DFT results

Q: What does r2SCAN give for a neutral O vacancy (next to 1 Mo and 1 V) in TiV2MoO10 (P4) (28-atom cell) (remark: doubtful: differences from other cells or methods may come from unequal k-meshes, smearings or other settings)?
A: The maximum site-projected spin moment is 0.680 Bohr magnetons.

Task: estimate the PBEsol result for monoclinic Ba1 Ge4 Sb4 Sr1 (No. 10).
Answer: cell volume per atom 28.3 Å^3/atom

Q: What does BEEF-vdW give for a (1 1 0) slab of tetragonal Al2 Cu1 Ir1 Ru2 (No. 123) (t_film = 8.4 Å)?
A: The surface energy per unit area is 2.08 J/m^2.

Q: What does r2SCAN+rVV10 give for monoclinic As5 In8 P2 Sn1 (No. 3) (closely spaced impurity pair) (remark: doubtful)?
A: The energy change ΔE on forming the pair from isolated defects is -0.364 eV.

Q: What does PBEsol give for the As_Ge defect in rhombohedral Ge1 Si11 (No. 146) (1 in every 4 substituted) (remark: doubtful)?
A: The energy of substitution is 0.35 eV.

Task: estimate the PET-MAD-S 1.6 (machine-learned potential) result for the neutral Cd_Mg defect (site 3 of 3) in monoclinic Cd1 Mg3 Te6 Zn2 (No. 8) (supercell size: 36 atoms, reference: pure elements).
Answer: formation energy E_f 0.99 eV

Task: estimate the HSE06+D3 result for a sheet of WMo2Se3Te3 (Cm) (2 layers).
Answer: calculated band gap Eg 1.55 eV

Task: estimate the LDA result for the C_N defect (site 2 of 2) in hexagonal In1 N3 Zr4 (No. 194) (1 in every 18 substituted) (remark: doubtful: it includes the strain energy of another functional's geometry).
Answer: energy of substitution 2.28 eV

Q: What does MS-B86bl give for a (10-10) slab of rhombohedral As1 Au3 Mg4 (No. 166) (t_film = 4.0 Å)?
A: The work function Φ is 3.94 eV.

Task: estimate the PBEsol result for orthorhombic Ag1 La4 Pd3 (No. 25).
Answer: DOS near EF (about ±0.4 eV) 0.859 states/eV per atom

Task: estimate the PBEsol+DMFT result for hexagonal Ag1 Ni1 S2 (No. 194).
Answer: largest long-lived d-shell local moment in the paramagnetic state 0.288 Bohr magnetons, maximum instantaneous local moment of a d shell 1.151 Bohr magnetons and quasiparticle mass enhancement 1.381

Task: estimate the GW (G0W0@r2SCAN) result for monoclinic S1 Se1 Si1 (No. 12).
Answer: calculated largest energy gap near the Fermi level 4.207 eV and calculated energy gap between occupied and unoccupied states 4.207 eV